Simulation summary

Task: estimate the GGA-PBEsol result for the band of the O-H stretch of weakly hydrogen-bonded OH bonded to Si (2 modes per cell) at the reacting site after the step O-H* + Si(nPr)Cl3 → O-SiCl3* + C3H8 on hydroxylated α-cristobalite SiO2(101) (single silanols, 4.9 OH/nm²) (1.6 nm² per periodic cell) (remark: such values missed their lab check in r2SCAN+rVV10; the product may have lower forms).
Answer: intensity-weighted centroid of the harmonic frequencies 3566 1/cm

Task: estimate the ωB97X-D3(BJ) result for gaseous AuI2⁺ (triplet, cation of: gold diiodide) (remark: a ground state's spin is unsure).
Answer: harmonic frequency 1 of 4 (lowest to highest) 43 1/cm, harmonic frequency 2 of 4 (lowest to highest) 44 1/cm, harmonic frequency 3 of 4 (lowest to highest) 155 1/cm and harmonic frequency 4 of 4 (lowest to highest) 213 1/cm

Q: What does r2SCAN+rVV10 give for the band of the O-H stretch of OH bonded to Si (4 modes per cell) on Si0.5Ge0.5(100), with OH on each dimer's Si and H on its Ge, on alternate sides of the row (1.2 nm² per periodic cell) (remark: one random arrangement of the alloy)?
A: The intensity-weighted centroid of the harmonic frequencies is 3801 1/cm, the anharmonic wavenumber estimated from a Morse potential is 3612 1/cm and the harmonic vibrational frequency upon H-to-D isotopic substitution is 2767 1/cm.

Q: What does ωB97X-D3(BJ) give for gaseous TeO2F⁻ (singlet, anion of: fluorodioxotellurium)?
A: The harmonic frequency 1 of 6 (lowest to highest) is 225 1/cm, the harmonic frequency 2 of 6 (lowest to highest) is 249 1/cm, the harmonic frequency 3 of 6 (lowest to highest) is 315 1/cm, the harmonic frequency 4 of 6 (lowest to highest) is 510 1/cm, the harmonic frequency 5 of 6 (lowest to highest) is 870 1/cm and the harmonic frequency 6 of 6 (lowest to highest) is 876 1/cm.

Q: What does r2SCAN+rVV10 give for the band of the C-H stretch of CH bonded to two C and Hf (8 modes per cell) at the reacting site after the step N-H* + Hf(MeCp)2Me(OMe) → N-Hf(MeCp)2(OMe)* + CH4 on NH2/NH-terminated β-Si3N4(0001) (6.0 NH2 nm⁻², 6.0 NH nm⁻²) (1.5 nm² per periodic cell) (remark: such values missed their lab check in r2SCAN+rVV10; the product may have lower forms)?
A: The intensity-weighted centroid of the harmonic frequencies is 3223 1/cm, the anharmonic wavenumber estimated from a Morse potential is 3098 1/cm and the harmonic vibrational frequency upon H-to-D isotopic substitution is 2388 1/cm.

Task: estimate the ωB97X-D3(BJ) result for gaseous Cr(OH)⁻ (quintet, anion of: hydroxochromium).
Answer: harmonic frequency 1 of 3 (lowest to highest) 551 1/cm, harmonic frequency 2 of 3 (lowest to highest) 588 1/cm and harmonic frequency 3 of 3 (lowest to highest) 3859 1/cm

Task: estimate the ωB97X-D3(BJ) result for gaseous Cu(N2)⁺ (singlet, cation of: (dinitrogen)copper).
Answer: harmonic frequency 1 of 4 (lowest to highest) 215 1/cm, harmonic frequency 2 of 4 (lowest to highest) 218 1/cm, harmonic frequency 3 of 4 (lowest to highest) 292 1/cm and harmonic frequency 4 of 4 (lowest to highest) 2511 1/cm

Task: estimate the HSE06 at r2SCAN's lattice result for interstitial H next to interstitial N in monoclinic HfO2 (P21/c) (charge +2, C1 symmetry, local vibrational mode: the highest of 4, mainly a stretch of N-H) (remark: the structure may be metastable in r2SCAN).
Answer: ω_harm 3317 1/cm

Task: estimate the ωB97X-D3(BJ) result for gaseous CoF2Cl⁻ (quartet, anion of: chlorodifluorocobalt).
Answer: harmonic frequency 1 of 6 (lowest to highest) 99 1/cm, harmonic frequency 2 of 6 (lowest to highest) 122 1/cm, harmonic frequency 3 of 6 (lowest to highest) 125 1/cm, harmonic frequency 4 of 6 (lowest to highest) 326 1/cm, harmonic frequency 5 of 6 (lowest to highest) 506 1/cm and harmonic frequency 6 of 6 (lowest to highest) 556 1/cm

Q: What does HSE06 at r2SCAN's lattice give for the Cd–H complex (Cd_{Ga}–H_{i}) in hexagonal GaN (charge 0, Cs symmetry, local vibrational mode: the highest of 4, mainly a stretch of N-H)?
A: The ω_harm is 3348 1/cm.

Q: What does rev-vdW-DF2 give for the band of the N-H stretch of weakly hydrogen-bonded NH bonded to three Al (one mode per cell) at the reacting site after the step N-H* + HfCl4 → N-HfCl3* + HCl on (10-10) surface of AlN with one NH2 group bonded to each outermost aluminum and one hydrogen atom to each outermost nitrogen (0.9 nm² per periodic cell) (remark: the product may have lower forms)?
A: The harmonic vibrational wavenumber ν̃ is 3234 1/cm.

Task: estimate the GGA-PBEsol result for the band of the C-H stretch of CH3 bonded to Ru and Si (the highest in wavenumber of 3 such; 2 modes per cell) at the reacting site before the step Cl* + SiMe3* → SiMe3Cl (earlier: SiMe3Cl dissociates at its bond to Cl) on bare Ru(0001) (1.0 nm² cell) (remark: such values missed their lab check in r2SCAN+rVV10).
Answer: intensity-weighted centroid of the harmonic frequencies 2963 1/cm

Task: estimate the GGA-PBEsol result for the band of the bend of CH bonded to two C (the 6th highest in wavenumber of 7 such; one mode per cell) at the reacting site after the step O-H* + Hf(MeCp)2Me(OMe) → O-Hf(MeCp)2(OMe)* + CH4 on hydroxylated α-Al2O3(0001) surface with 15.3 bridging OH groups per nm² (1.4 nm² per periodic cell) (remark: such values missed their lab check in r2SCAN+rVV10; the product may have lower forms).
Answer: harmonic vibrational wavenumber ν̃ 786 1/cm

Task: estimate the r2SCAN+rVV10 result for the band of the symmetric C-H stretch of CH3 bonded to Si (3 modes per cell) at the reacting site after the step O-H* + SiMe3(NMe2) → O-SiMe3* + HNMe2 on hydroxylated wurtzite ZnO(0001) (5.6 bridging OH/nm²) (1.1 nm² per periodic cell) (remark: such values missed their lab check in r2SCAN+rVV10; the slab has an unscreened polarization field; the product may have lower forms).
Answer: intensity-weighted centroid of the harmonic frequencies 2994 1/cm, anharmonic wavenumber estimated from a Morse potential 2865 1/cm and harmonic vibrational frequency upon H-to-D isotopic substitution 2151 1/cm

Task: estimate the HSE06 at r2SCAN's lattice result for B on Si's site next to interstitial Mn in diamond cubic Si (Fd-3m) (charge +1, C3v symmetry, local vibrational mode: the only one).
Answer: harmonic mode frequency ω (64-site supercell, Brillouin zone sampled at one point) 680 1/cm

Q: What does r²SCAN give for the Y–H complex (Y_{Sn}–H_{i}) in tetragonal SnO (charge 0, C4v symmetry, local vibrational mode: the 2nd highest of 2, a bend or wag of H across its bond to Y, 2-fold degenerate)?
A: The ω_harm is 606 1/cm and the harmonic frequency from the reduced set of displacements used to compare functionals is 610 1/cm.

Q: What does r²SCAN give for As on Si's site next to C on Si's site in 4H-SiC (P63mc) (4H polytype, charge +1, C1 symmetry, local vibrational mode: the 4th highest of 6 found about its light atoms, mostly of atoms other than the defect's C, in a phonon gap) (remark: its lab check passed, but had no case like this; the defect has a further local mode, which wasn't calculated)?
A: The ω_harm is 698 1/cm and the harmonic frequency with ¹³C substituted for ¹²C at the defect C atom is 695 1/cm.

Q: What does ωB97X-D3(BJ) give for gaseous AsH2I⁻ (doublet, anion of: iodoarsine)?
A: The harmonic frequency 1 of 6 (lowest to highest) is 97 1/cm, the harmonic frequency 2 of 6 (lowest to highest) is 300 1/cm, the harmonic frequency 3 of 6 (lowest to highest) is 345 1/cm, the harmonic frequency 4 of 6 (lowest to highest) is 1011 1/cm, the harmonic frequency 5 of 6 (lowest to highest) is 2224 1/cm and the harmonic frequency 6 of 6 (lowest to highest) is 2232 1/cm.

Q: What does RPBE give for the N–Si complex (N_{Ge}–Si_{Ge}) in diamond-cubic Ge (at the measured lattice, charge +1, C3v symmetry, local vibrational mode: the highest of 4, shared by the defect's N and Si)?
A: The harmonic mode frequency ω (64-site supercell, Brillouin zone sampled at one point) is 493 1/cm.

Task: estimate the r²SCAN result for the Nb–H complex (Nb_{Mo}–H_{i}) in 2H-MoS2 (2H polytype, at the measured lattice, charge 0, Cs symmetry, local vibrational mode: the 2nd highest of 3, a bend or wag of H across its bond to S) (remark: the structure may be metastable in r2SCAN).
Answer: ω_harm 543 1/cm and harmonic LVM frequency with S-34 replacing one S-32 atom located 1.36 Å from the defect's H atom 540 1/cm

Task: estimate the RPBE at r2SCAN's lattice result for N on O's site in Cu2O (Pn-3m) (charge -1, Td symmetry, local vibrational mode: the only one, 3-fold degenerate) (remark: its lab check passed, but had no case like this).
Answer: ω_harm 706 1/cm